DFT results

Within AM05, CuNi2Ti [#123] is found to have a mean density of states in a window of roughly ±0.4 eV centred on EF of 0.543 states/eV per atom. Within HSE, Cu3PS4 (copper thiophosphate) [#215] is found to have a mean density of states in a window of roughly ±0.4 eV centred on EF of 0.014 states/eV per atom. YPdAs2 [C2/m] was studied in r²SCAN, where its mean density of states in a window of roughly ±0.4 eV centred on EF equals 0.605 states/eV per atom. Within r2SCAN+SOC, Au2Ag [I41/amd] is found to have a mean density of states in a window of roughly ±0.4 eV centred on EF of 0.300 states/eV per atom. Within optB88-vdW, an In-on-Cu substitution in Cu3SrO4 [#223] (1/12 substitution) is found to have a mean density of states in a window of roughly ±0.4 eV centred on EF of 0.381 states/eV per atom. Within TASK, a neutral In interstitial in Ti3Au2In [P4/mmm] (24-atom cell) is found to have a mean density of states in a window of roughly ±0.4 eV centred on EF of 0.573 states/eV per atom, a spin polarization P close to the Fermi level of 16.04 % and a largest on-site spin moment of 1.158 μ_B. A neutral Hf vacancy (site 3 of 3) in Hf5Ru6Sn [Immm] (24-atom cell) was studied in HSE, where its mean density of states in a window of roughly ±0.4 eV centred on EF equals 0.373 states/eV per atom. An O-on-B substitution in CrB4 (chromium tetraboride) [#71] (1/24 substitution) was studied in r2SCAN-L, where its mean density of states in a window of roughly ±0.4 eV centred on EF equals 0.230 states/eV per atom. Rh substituting for Mo in MoP2 [Cmc21] (1 in 12) was studied in HSE, where its mean density of states in a window of roughly ±0.4 eV centred on EF equals 0.093 states/eV per atom. La3Sb [#221] was studied in HSE, where its mean density of states in a window of roughly ±0.4 eV centred on EF equals 0.957 states/eV per atom. A Zn-on-Cu substitution in CuCa4 [#114] (doped with 25% zinc) was studied in r²SCAN, where its mean density of states in a window of roughly ±0.4 eV centred on EF equals 0.875 states/eV per atom. Within rev-vdW-DF2, a neutral N interstitial in Sc2S [P63mc] (24-atom cell) is found to have a mean density of states in a window of roughly ±0.4 eV centred on EF of 0.816 states/eV per atom. Within r²SCAN, Al4Ga2N5P [#156] is found to have a mean density of states in a window of roughly ±0.4 eV centred on EF of 0.042 states/eV per atom. Within r2SCAN+rVV10, W substituting for Mo (site 1 of 2) in Ta4NbMo2C7 [Cm] (1 in 6) is found to have a mean density of states in a window of roughly ±0.4 eV centred on EF of 0.364 states/eV per atom. Hf substituting for La in LaRu2AlO6 [Pmn21] (1 in 4) was studied in N12, where its mean density of states in a window of roughly ±0.4 eV centred on EF equals 0.616 states/eV per atom. Cl substituting for O in La2Y2Ge2O [I4/mmm] (1 in 5) was studied in GGA-PBEsol (remark: doubtful: the average over energy may be far from the value at the Fermi level itself, and can even change the other way), where its mean density of states in a window of roughly ±0.4 eV centred on EF equals 0.764 states/eV per atom. Within GGA-PBEsol, Al6GaAg2 [#12] is found to have a mean density of states in a window of roughly ±0.4 eV centred on EF of 0.411 states/eV per atom. Within HSE, a neutral Mo antisite on the W site (next to 9 Co, 1 Mo and 2 W) in Co3MoW2 [#25] (36-atom supercell) is found to have a mean density of states in a window of roughly ±0.4 eV centred on EF of 0.696 states/eV per atom. Within r2SCAN+SOC, Cd substituting for Zn in Y2ZnAl [Amm2] (1 in 6) is found to have a mean density of states in a window of roughly ±0.4 eV centred on EF of 0.875 states/eV per atom. AlCu2Ag [#99] was studied in MS-PBEl, where its mean density of states in a window of roughly ±0.4 eV centred on EF equals 0.265 states/eV per atom. AlAu [#162] was studied in HSE03, where its mean density of states in a window of roughly ±0.4 eV centred on EF equals 0.176 states/eV per atom. Within MS0, a Co-on-Pd substitution (4-fold site) in Pd2Si (palladium silicide) [#157] (1/18 substitution) is found to have a mean density of states in a window of roughly ±0.4 eV centred on EF of 0.288 states/eV per atom. Within r2SCAN-L, a neutral Ni vacancy defect in Ni3Mg2As [#166] (24-atom supercell) is found to have a mean density of states in a window of roughly ±0.4 eV centred on EF of 0.503 states/eV per atom. A neutral N vacancy defect (site 3 of 3) in B6N3P2As [#156] (48-atom supercell) was studied in GGA-PBEsol, where its mean density of states in a window of roughly ±0.4 eV centred on EF equals 0.091 states/eV per atom.